Simulation summary

According to DFT-HSE06, AgGaSnSe₄ in #82 has a theoretical energy band gap of 1.86 eV. Experiment gives AgGaSnSe4 (tetragonal) a band gap of 1.7 eV.
At the DFT-r2SCAN level, the (211) Nb₃Mo surface in #225 shows a surface energy per unit area of 2.72 J/m2.
At the DFT-r2SCAN level, KAu3Cd4 in P4/mmm shows a net magnetic moment μ of 0.00 μB/atom.
At the a photodiode's simulation (drift-diffusion, with HSE06's gap and AMSET on r2SCAN's bands) level, Zn₅SeS₄ in #119 shows a bandwidth-efficiency product of 0.00 GHz and a photodiode quantum efficiency (QE) at 580 nm of 0.00 %.
At the r2SCAN+rVV10 level, cinnabar (HgS) shows a ρ_calc of 8.11 g/cm³, an energy above the lowest-energy combination of other phases of -158 meV/atom and a cohesive energy of 2.15 eV/atom. When it is measured, the density is 8.09 g/cm³ (red, 298 K). When HgS (phase not stated) is measured, the cohesive energy is 398.3 kJ/mol (298 K).
According to DFT-r2SCAN, Nb₄MoMn in #123 has a net magnetic moment μ of 0.00 μB/atom.
According to r2SCAN+rVV10, the (100) Tl₅Hg₂Te₅ surface in #12 has a surface energy per unit area of 0.31 J/m2.
At the r2SCAN, of the electrons alone, at long wavelengths level, stillwellite-type BaBAsO₅ shows an optical anisotropy Δn of 0.030 and an optical refractive index of 1.716.